Compound & Space group & Case & Method & Remark & Result \\
\hline
(100) Cs$_3$VO$_2$S$_2$ surface & #44 & 16.3 Å film & HISS & doubtful: it includes the strain energy of another functional's geometry & surface energy 0.1 J/m2 \\
Ga$_2$ScAlO$_6$ & #146 & - & MACE-MPA-0 (machine-learned potential) & - & volume 10 Å³/atom \\
Ti$_6$Ir$_7$Al$_{16}$ & #225 & neutral antisite aluminum on the titanium sublattice, 29-atom cell & r2SCAN & - & density of states within about 0.4 eV of the Fermi level 0.457 states/eV per atom \\
AlB$_4$N$_5$ & #44 & carbon atom occupying a nitrogen lattice site (next to 3 B), 1 in 25 & r2SCAN & - & net spin moment of the cell 1 μB; largest spin moment on one atom 0.310 μB \\
YScN$_2$ & #5 & carbon atom occupying a nitrogen lattice site (site 1 of 3), 1 in 24 & rev-vdW-DF2 & doubtful: it includes the strain energy of another functional's geometry & substitution energy 4.1 eV \\
CaIrSn3 & I4mm & - & r²SCAN+SOC & - & density of states within about 0.4 eV of the Fermi level 0.402 states/eV per atom \\
MnCoNiSe3 & P21/m & sheet, 2 layers & r²SCAN+rVV10 & doubtful & cleavage energy 0.4 J/m2 \\
(101) Mg$_4$GaSn surface & #123 & 11.4 Å film & HSE06 & doubtful & density of states within about 0.2 eV of the Fermi level 0.421 states/eV per atom \\